{"compound": "Cd3 Mg2 S1 Te4", "space_group": "R3m, No. 160", "system": "(11-20) slab, 4.5 Å film", "method": "r²SCAN", "CBM depth below vacuum [eV]": 3.1}
{"compound": "SnSe2", "system": "sheet", "method": "r²SCAN", "CBM depth below vacuum [eV]": 5.2}
{"compound": "ordered In0.5Ga0.5Se", "space_group": "P3m1, No. 156", "system": "2D sheet, 1 layer", "method": "r²SCAN+D3(BJ)", "remark": "doubtful", "CBM depth below vacuum [eV]": 4.0}
{"compound": "As1 Ga3 N1 P1", "space_group": "Imm2, No. 44", "system": "(010) slab, 7.4 Å film", "method": "HSE", "CBM depth below vacuum [eV]": 4.3}
{"compound": "As2 F12 Mn1", "space_group": "P-1, No. 2", "system": "2D sheet, 1 layer", "method": "HSEsol", "CBM depth below vacuum [eV]": 4.9}
{"compound": "Br6 Li2 Pd1", "space_group": "P-31m, No. 162", "system": "2D sheet, 2 layers", "method": "r²SCAN+D3(BJ)", "CBM depth below vacuum [eV]": 5.9}
{"compound": "C1 I2 Y2", "system": "2D sheet", "method": "GGA-PBEsol", "CBM depth below vacuum [eV]": 4.7}
{"compound": "Mg2 N3 Ta1", "space_group": "C2/m, No. 12", "system": "(010) slab, 9.2 Å film", "method": "GGA-PBEsol", "CBM depth below vacuum [eV]": 4.1}
{"compound": "Al2 Ga3 P1 Sb4", "space_group": "R3m, No. 160", "system": "(11-20) slab, 8.5 Å film", "method": "HISS+SOC", "remark": "doubtful: this k-mesh is coarse for a metal", "CBM depth below vacuum [eV]": 3.9}
{"compound": "Br4 Ca1 Li2", "space_group": "C2/m, No. 12", "system": "(110) slab, 16.2 Å film", "method": "HISS", "CBM depth below vacuum [eV]": 2.1}
{"compound": "Cd1 Pb5 S6", "space_group": "C2/m, No. 12", "system": "(010) slab, 18.5 Å film", "method": "r²SCAN", "CBM depth below vacuum [eV]": 3.7}
{"compound": "Br6 Li2 Mn1 Tl1", "space_group": "P-1, No. 2", "system": "(100) slab, 15.6 Å film", "method": "DFT-LDA", "remark": "doubtful: the cells may differ in a second way, such as a distortion that only some of them made, so their differences needn't come from the stated change", "CBM depth below vacuum [eV]": 6.1}
{"compound": "BaMnP2Se8", "space_group": "P-3", "system": "(11-20) surface, 9.1 Å film", "method": "WC", "CBM depth below vacuum [eV]": 5.1}
{"compound": "CsK2Br3", "space_group": "Immm", "system": "(010) surface, 13.7 Å film", "method": "HISS", "CBM depth below vacuum [eV]": 1.1}
{"compound": "PdGeSe4", "space_group": "P2/m", "system": "sheet, 1 layer", "method": "DFT-LDA", "CBM depth below vacuum [eV]": 5.2}
{"compound": "Ag2 S5 Sr2 Zr1", "space_group": "C2/m, No. 12", "system": "(010) slab, 3.9 Å film", "method": "HISS", "CBM depth below vacuum [eV]": 2.5}
{"compound": "Ag1 Ga1 S4 Zn2", "space_group": "I-42m, No. 121", "system": "(100) slab, 5.5 Å film", "method": "HISS", "CBM depth below vacuum [eV]": 4.0}
{"compound": "Zr3S5Te", "system": "sheet", "method": "TASK", "CBM depth below vacuum [eV]": 4.8}
{"compound": "O4 Sn1 Zr1", "space_group": "C2/c, No. 15", "system": "(001) slab, 5.7 Å film", "method": "GGA-PBEsol", "CBM depth below vacuum [eV]": 3.9}
{"compound": "Ge2 Nb1 O6 Y1", "space_group": "Amm2, No. 38", "system": "(010) slab, 6.2 Å film", "method": "DFT-LDA", "CBM depth below vacuum [eV]": 3.6}
{"compound": "BaInTaO5", "system": "(110) film, about 11 Å thick (on the ordered crystal's own axes), with Ra for the outermost Ba", "method": "HISS", "CBM depth below vacuum [eV]": 1.8}
{"compound": "ordered Mg0.5Hg0.5I", "system": "(11-20) slab, about 8 Å thick (on the ordered crystal's own axes), with Br for the outermost I", "method": "HSE06+D3(BJ)", "CBM depth below vacuum [eV]": 2.8}
{"compound": "BaH4O2Br2", "space_group": "C2/c", "system": "(001) surface, 7.6 Å film", "method": "GGA-PBEsol", "CBM depth below vacuum [eV]": 2.0}
{"compound": "F6 Tl2 Zr1", "space_group": "P-3m1, No. 164", "system": "(10-10) slab, 5.3 Å film", "method": "r²SCAN", "CBM depth below vacuum [eV]": 1.8}